Calculated properties

Task: estimate the LAK on r2SCAN geometries result for an O atom (bonded to 2 In and 2 Ga; to 1 In and 2 Ga without the defect; 3.04 Å from the defect) at an O vacancy holding two H (charge +2; as one H on metal and a hydroxyl; the missing O was bonded to 2 Ga and 2 Zn; nearest metals Ga at 1.8 Å, Ga at 1.9 Å, Zn at 2.6 Å, Zn at 3.4 Å and Zn at 3.6 Å) in a-InGaZnO$_4$ at a low density of 5.24 g/cm³ (remark: such values missed their lab check; a learned potential made the glass; includes a lasting rearrangement of the glass).
Answer: quadrupole coupling C_Q of ¹⁷O -3.11 MHz